Simulation summary

1. aqueous-phase ligand exchange [VO(H2O)5]²⁺ + H3SiO4⁻ → [VO(H3SiO4)(H2O)4]⁺ + H2O, ligand, in any protonation state: silicate: LC-ωPBE-D3(BJ)/SMD//B3LYP-D4 with no outer waters (remark: the same calculation in ωB97M-V/SMD missed its lab check; the method's mean absolute error on like measurements is 10.4 log units) base-10 logarithm of the binding constant K at 25 °C 17.6
2. the aqueous equilibrium [Co(C5H7O2)(H2O)4]⁺ + C5H7O2⁻ ⇌ [Co(C5H7O2)2(H2O)2] + 2 H2O, ligand, in any protonation state: acetylacetonate: ωB97M-V/SMD//B3LYP-D4 with no outer waters (remark: this method missed its lab check; the method's mean absolute error on like measurements is 9.3 log units) base-10 logarithm of the binding constant K at 25 °C 12.6, ΔrG⦵(25 °C) -71.9 kJ/mol
3. aqueous equilibrium [Ce(H2O)8]³⁺ + CH3O3S⁻ ⇌ [Ce(CH3O3S)(H2O)8]²⁺, ligand, in any protonation state: methanesulfonate: LC-ωPBE-D3(BJ)/SMD//B3LYP-D4 with no outer waters (remark: the same calculation in ωB97M-V/SMD missed its lab check; the method's mean absolute error on like measurements is 10.4 log units) base-10 logarithm of the binding constant K at 25 °C 0.7
4. reaction [V(H2O)6]³⁺ + C5H7O2⁻ ⇌ [V(C5H7O2)(H2O)4]²⁺ + 2 H2O in aqueous solution, ligand, in any protonation state: acetylacetonate: ωB97M-V/SMD//B3LYP-D4 with 12 explicit outer waters (remark: this method missed its lab check; the method's mean absolute error on like measurements is 2.5 log units) base-10 logarithm of the binding constant K at 25 °C 12.6, ΔrG⦵(25 °C) -72.0 kJ/mol